DFT results

We ran r2SCAN+rVV10 on LaAu₆Si₂ (P4/mmm) ((001) biaxial strain, ε = +1.6%) and found that its N(E) within ~0.2 eV of E_F is 0.363 states/eV per atom and its average in-plane stress (tensile positive) is 0.769 GPa.

When ZrNiZnSi₂ (I4̄m2) is calculated with TM, the N(E) within ~0.2 eV of E_F is 0.266 states/eV per atom.